Calculated properties

Calculations on OSeTi (F-43m, no. 216) with MACE-MPA-0 (machine-learned potential) yield an E_form of -1.20 eV per atom.

Calculations on O9Sr3TiZr2 (Cmmm, no. 65) with GGA-PBEsol yield an aggregate shear-wave velocity VS of 3.747 km s⁻¹ and a ΘD (elastic) of 525.5 K.

With PET-MAD-S 1.6 (machine-learned potential), we obtain for InO6Pb2V (P4/mmm, no. 123) a volume of 13.0 Å³ per atom.

Calculations on Hf2O6Zr (P-3m1, no. 164) (at p = 5 GPa) with GGA-PBEsol yield a volume of 10.5 Å³ per atom.